First-principles data

* L10 PtZn (space group #123), single-crystalline, specularity parameter p = 0, average over crystal orientations: r²SCAN + a Boltzmann size-effect model (remark: not checked against measurements; its bulk resistivity comes from a calculation that missed its lab check) film resistivity ρ at t = 5 nm, T = 295 K 12.5 micro-ohm cm, film resistivity ρ at t = 10 nm, T = 295 K 8.30 micro-ohm cm, film resistivity ρ at t = 20 nm, T = 295 K 5.91 micro-ohm cm, film resistivity ρ at t = 50 nm, T = 295 K 4.29 micro-ohm cm